Calculations on Pb2HfZrO6 in #123 with LAK yield a calculated smallest direct gap of 3.107 eV.